First-principles data

[rev-vdW-DF2] β-Si3N4(0001) (NH2: 6.0 nm⁻², NH: 6.0 nm⁻²), band of the antisymmetric N-H stretch of hydrogen-bonded NH2 bonded to Si (one mode per cell) at the reacting site after the step Mo(CO)6 → Mo(CO)5* + CO, slab model with a cell area of 1.5 nm² (remark: not checked against measurements; the product may have lower forms): out-of-plane IR intensity per cell = 24 km/mol
[PBEsol ΔSCF on r2SCAN+rVV10 geometries] clean Ru(0001) surface, C atom (in C4H11OSi; bonded to 3 H and C) of reacted SiMe3(OEt) (split into C4H11OSi (on Ru) and CH3 (on Ru)), surface coverage 0.99 nm⁻² (remark: not checked against measurements; other products may be lower; the hole is probably overscreened in this small cell; a charge-transfer final state, so the main line may lie higher): core-level C 1s binding-energy shift (relative to C bonded to 3 H and C in gaseous SiMe3(OEt), after adding the adsorbate-free surface's work function) = -0.54 eV
[ωB97M-V//ωB97X-D3(BJ)] the gas-phase dissociation Pd(OH)2 → Pd(OH) + OH (remark: not checked against measurements): dissociation energy at 0 K = 2.32 eV
[RPBE//rev-vdW-DF2] transfer of C2H4 from adsorbed Co(C2H4) to the Co(0001) surface, leaving a Co adatom (remark: the saddle has no imaginary mode on a rigid slab): activation barrier relative to the adsorbed reactant = 0.77 eV
[ωB97M-V//ωB97X-D3(BJ)] gaseous HfCpCl3, name: trichloro(cyclopentadienyl)hafnium: Hf 5d weight in the excess-electron MO of the relaxed anion = 50 %, C 2p weight in the excess-electron MO of the relaxed anion = 24 %, Cl 3p weight in the excess-electron MO of the relaxed anion = 13 %, weight of the relaxed anion's excess-electron orbital outside the span of the occupied free-atom shells = 12 %, RMS radius of the excess-electron orbital in the relaxed anion = 2.0 Å
[r2SCAN with HSE06 band edges] zinc blende GeSi, iron atom occupying a silicon lattice site (Fe_Si) (remark: such peaks were too low in GaN; this method missed its lab check on levels): vertical emission energy for radiative hole capture by the -1 state = 0.59 eV
[r2SCAN meta-GGA] S-for-Ni substitution at the Σ7 (321)[-111] STGB of CsCl-type NiAl, Ni-site substitution, d = 1.2 Å from the GB plane, GB area per solute 0.92 nm² (remark: not checked against measurements): energy change on moving the solute from a substitutional site in bulk NiAl to the segregation site = -1.10 eV
[r2SCAN meta-GGA] H interstitial in amorphous In-Ga-Zn-O (In:Ga:Zn = 1:3:2), defect charge -1, H bridging In and Zn at 1.80 and 1.98 Å respectively, H to nearest O 2.50 Å (remark: a learned potential made the glass; this method's wavenumbers just missed their lab check): largest harmonic wavenumber of the hydrogen vibrations = 1616 1/cm, net Bader charge of H = -0.44 e
[r2SCAN+rVV10] Ti(NMe2)4 adsorbed on bare AlN(10-10), molecular adsorption, coverage 0.59 nm⁻² (remark: partly dissociated, with a bond stretched by over 18%): distortion energy of the surface on adsorption = 0.88 eV, E_def(adsorbate) = 3.43 eV, adsorbate-surface interaction energy relative to the deformed fragments = -9.04 eV, E_c^nl contribution to E_ads = -0.98 eV
[r2SCAN ΔSCF on r2SCAN+rVV10 geometries] bare, distorted (100) surface of cubic TaN, C atom (bonded to 3 H and C) of intact adsorbed EtSH, surface coverage 0.65 nm⁻² (remark: not checked against measurements; the thin slab distorts; the surface is metastable, as it has a lower form; the slab is probably too thin, so it may be 0.4 eV off; a charge-transfer final state, so the main line may lie higher): core-level C 1s binding-energy shift (relative to C bonded to 3 H and C in gaseous EtSH, after adding the adsorbate-free surface's work function) = -0.93 eV, final-state (screening) part of the C 1s shift (relative to C bonded to 3 H and C in gaseous EtSH, after adding the adsorbate-free surface's work function) = -1.71 eV
[r2SCAN meta-GGA] single H trapped at an O vacancy in amorphous In–Zn–O with an In:Zn cation ratio of 5:1, site average (remark: a learned potential made the glass; not checked against measurements; the RPA puts such levels lower in energy; leaves out sites that trap nothing, so probably too deep for the whole film; some of its traps are shallow in r2SCAN, and may ionise in a larger cell): (+/-) level's depth below the conduction band minimum = -1.30 eV, energy separation E_C − E_T for the +1/-1 transition, each charge state having made any downhill hop = -1.46 eV
[r2SCAN ΔSCF] beta-Ga2O3 (space group C2/m), Se on O's site, charge 0, on the O site with 3 Ga at 1.84 to 1.94 Å, atom: Ga with 3 O at 1.82 to 1.85 Å and 1 Se at 2.27 Å, 2.3 Å from the defect (remark: such values missed their lab check, which had only other elements): ΔE_B(Ga 2p) relative to the same site in the perfect lattice = 0.08 eV, Ga 2p binding energy minus its site-averaged value in the defect-free lattice = 0.12 eV, Ga 2p initial-state CLS vs. the equivalent site in defect-free bulk = 0.41 eV, ΔE_B(Ga 2p) due to final-state effects (vs. the same site in the pristine host) = -0.33 eV